Compound, System, Method, Remark, Result
reaction AuCl(N2)(g) + e⁻ → AuCl⁻(g) + N2⁺(g) + e⁻, -, r2SCAN-D4//ωB97X-D3(BJ), not checked against measurements, thermochemical threshold E_th(0 K) 14.77 eV
gas-phase dissociative ionization e⁻ + GaMe2(NiPr2) → GaMe(NiPr2)⁺ + CH3 + 2 e⁻, -, ωB97M-V//ωB97X-D3(BJ), not checked against measurements, thermochemical threshold E_th(0 K) 8.73 eV
a-InGaZnO4 obtained at a quenching rate of 3 K ps⁻¹, "In atom (bonded to 6 O at 2.09 to 2.32 Å), no defects, quench #5", r²SCAN, "such values missed their lab check, which had only other elements; a learned potential made the glass", ¹¹⁵In quadrupolar coupling constant C_Q 145 MHz; EFG asymmetry parameter η 0.68
parallel bilayer of CdI2-type CaCl2 on InSe in AbbA BcA stacking, "site order bottom to top, uppercase = anion, coherently strained layers", optB86b-vdW, not checked against measurements; sensitive to the choice of valence shells, van der Waals gap (distance between facing atomic planes) 3.071 Å